DFT results

the reaction (CH3)3CNH2* + O* → CH3C(CH2)(CH3)NH2* + OH* on Ru(0001) precovered with 9.8 O per nm², 1.02 nm² cell | harmonic transition-state theory on rev-vdW-DF2 (remark: this method missed its lab check on clean surfaces' barriers; may be too fast, as any rise to the separated fragments isn't counted) | log10(kf/s⁻¹) at 200 °C, per site at unit coverages: -4.4 | log10(kf/s⁻¹) at 300 °C, per site at unit coverages: -1.5 | log10(kf/s⁻¹) at 400 °C, per site at unit coverages: 0.6
H-transfer step from adsorbed CH₃C(O)CHCCCH to the Rh(100) surface, CH₃C(O)CHCCCH* → CH₂C(O)CHCCCH* + H* | harmonic transition-state theory on r2SCAN+rVV10//rev-vdW-DF2 (remark: the same calculation in rev-vdW-DF2 missed its lab check on barriers) | log10 of the forward rate coefficient in s⁻¹ at 200 °C: 10.0 | log10 of the forward rate coefficient in s⁻¹ at 300 °C: 10.4 | log10 of the forward rate coefficient in s⁻¹ at 400 °C: 10.7 | log10(k_rev/s⁻¹) at 300 °C, per site at unit coverages: 7.2
decomposition of surface-bound H₂ to 2 surface-bound hydrogen atoms on Ir(111) already carrying 5.8 N per nm², cell cross-section 1.03 nm^2 | harmonic transition-state theory on RPBE//rev-vdW-DF2 (remark: a stray imaginary mode, so a lower structure may lie near; the saddle is mainly another motion than the bond's breaking) | log10 of the forward rate coefficient in s⁻¹ at 200 °C: 10.3 | log10 of the forward rate coefficient in s⁻¹ at 300 °C: 10.5 | log10 of the forward rate coefficient in s⁻¹ at 400 °C: 10.6
reaction MoCp2Cl2* → MoCp2Cl* + Cl* on Mo(110) precovered with 1.7 (Cp) per nm², cell cross-section 1.75 nm^2 | harmonic transition-state theory on RPBE//rev-vdW-DF2 (remark: an adsorbed state may be short-lived; the path may rise further; only an estimate, as no saddle converged; may be too fast, as any rise to the separated fragments isn't counted; further bonds break past the saddle) | log10 of the forward rate coefficient in s⁻¹ at 200 °C: 7.2 | log10 of the forward rate coefficient in s⁻¹ at 300 °C: 8.2 | log10 of the forward rate coefficient in s⁻¹ at 400 °C: 8.9
cyclo[CH₂CH₂CH₂CH₂CH](a) → cyclo[CH₂CH₂CH₂CHCH](a) + H(a) step on a NiAl(100) slab with Al termination | harmonic transition-state theory on RPBE//rev-vdW-DF2 | log10 of the forward rate coefficient in s⁻¹ at 200 °C: 3.6 | log10 of the forward rate coefficient in s⁻¹ at 300 °C: 5.3 | log10 of the forward rate coefficient in s⁻¹ at 400 °C: 6.5 | log10(k_rev/s⁻¹) at 300 °C, per site at unit coverages: 2.3
reaction Co(acac)2* → Co(acac)* + acac* on Si-terminated CoSi2(111) precovered with 2.7 N(CH3)2 per nm², 1.49 nm² cell, acac: acetylacetonate | harmonic transition-state theory on r2SCAN+rVV10//rev-vdW-DF2 (remark: the same calculation in rev-vdW-DF2 missed its lab check on clean surfaces' barriers; may be too fast, as any rise to the separated fragments isn't counted; may be bound too weakly, as this method favours another spin) | log10 of the forward rate coefficient in s⁻¹ at 200 °C: 13.0 | log10 of the forward rate coefficient in s⁻¹ at 300 °C: 13.1 | log10 of the forward rate coefficient in s⁻¹ at 400 °C: 13.1 | log10 of the reactive sticking coefficient at 300 °C, neglecting site blocking by the layer: 0.0